Simulation summary

Formula  Symmetry  Functional  Result
C20H28NiS6  P-1, no. 2  r²SCAN+rVV10  hole mass (at 3° from a) 1.3 m_e; hole mass (at 3° from the normal to the ac plane) 27 m_e
lithium barium iron nitride (LiBa2Fe2N3)  C2/c, no. 15  r²SCAN  hole mass (at 7° from [10−1]) 0.38 m_e; hole mass (along b) 2.4 m_e; hole mass (at 8° from [101]) 9.3 m_e
Ce(IO3)4  P4_2/n, no. 86  r²SCAN+rVV10  hole mass (in the ab plane) 9.6 m_e; hole mass (along c) 1.7 m_e
C3H7NO  P-1  r²SCAN+rVV10  hole mass (at 8° from b) 1.9 m_e; hole mass (at 8° from the normal to the bc plane) 9.2 m_e
indium aluminum vanadium fluoride (InAlVF6)  P312, no. 149  r²SCAN+U  hole mass (in the ab plane) 26 m_e
CuNbO3F  P-1, no. 2  r²SCAN  hole mass (at 32° from the normal to the bc plane) 9.2 m_e; hole mass (at 17° from c) 11 m_e; hole mass (at 28° from b) 27 m_e
CdZnS2  I-42d  r²SCAN  hole mass (in the ab plane) 0.84 m_e; hole mass (along c) 0.84 m_e
strontium indium zirconium sulfide (Sr2InZrS5)  Cmc2_1, no. 36  r²SCAN  hole mass (along c) 5.6 m_e; hole mass (along b) 6.9 m_e; hole mass (along a) 19 m_e